Computed values

| Formula | Symmetry | Case | Functional | Remark | Energy relative to the R3m ordering [meV/atom] |
|---|---|---|---|---|---|
| ordered Ga$_{0.5}$Al$_{0.5}$P | Ima2 | - | GFN1-xTB (tight binding) | - | -1.918 |
| B$_2$NP | R3m | Pm order with 50% unlike pairs | GFN1-xTB (tight binding) | - | 0.000 |
| CaMgOS | P2$_1$/m | Pm order with 50% unlike pairs | BLYP | - | -1.854 |
| ordered Ga$_{0.5}$Al$_{0.5}$As | Ima2 | - | AM05 | doubtful: it includes the strain energy of another functional's geometry | 0.470 |
| GaAl3As3Sb | Ima2 | - | GFN1-xTB (tight binding) | - | 0.149 |
| ordered InP$_{0.5}$As$_{0.5}$ | P$\bar{4}$m2 | - | PBE+rVV10L | doubtful: it includes the strain energy of another functional's geometry | -1.351 |
| Ga2PAs | Ima2 | - | DFT-PBE | doubtful: it includes the strain energy of another functional's geometry | -1.054 |
| antimony arsenide (SbAs) | P2/m | - | MACE-MPA-0 (machine-learned potential) | - | 18.42 |
| ordered Cd$_{0.5}$Hg$_{0.5}$S | F$\bar{4}$3m | - | Stillinger-Weber (force field) | - | 0.003 |
| MoSiC2 | Pm | Pm order with 50% unlike pairs | PET-OMAD-S (machine-learned potential) | - | -2.205 |